{"compound": "unmodified RuAl (110) surface", "system": "ordered monolayer of the phosphonic acid C12H24F3O3P (R-PO(OH)2 → RPO3H* + ½ H2, R = 12,12,12-trifluorododecyl), coverage 3.99 molecules nm⁻², 1 per surface cell", "method": "rev-vdW-DF2", "remark": "this kind of calculation missed its lab check; r2SCAN+rVV10's magnetism here may be an artefact; such changes were mostly too negative", "change in work function on coating [eV]": -0.25}
{"compound": "bare Pt(111) surface", "system": "ordered monolayer of the phosphonic acid C18H39O3P (R-PO(OH)2 → RPO3H* + ½ H2, R = octadecyl), coverage 4.28 molecules nm⁻², 2 per surface cell", "method": "rev-vdW-DF2", "remark": "this kind of calculation missed its lab check; such changes were mostly too negative", "change in work function on coating [eV]": -1.91}
{"compound": "bare Ru(0001) surface", "system": "ordered monolayer of the phosphonic acid C10H6F17O3P (R-PO(OH)2 → RPO3H* + ½ H2, R = 1H,1H,2H,2H-perfluorodecyl), coverage 3.17 molecules nm⁻², 2 per surface cell", "method": "BEEF-vdW on rev-vdW-DF2 geometries", "remark": "this kind of calculation missed its lab check; such changes were mostly too negative", "change in work function on coating [eV]": -0.32}
{"compound": "unpassivated (110) face of rutile-structured SnO2", "system": "ordered monolayer of the carboxylic acid C12H22O2 (R-COOH → RCOO* + H*, R = undec-10-enyl, H* on a surface anion), coverage 2.33 molecules nm⁻², 1 per surface cell", "method": "rev-vdW-DF2", "remark": "this kind of calculation missed its lab check; sensitive to the slab's thickness; such changes were mostly too negative", "change in work function on coating (the step in the vacuum level, with no band bending) [eV]": -1.93}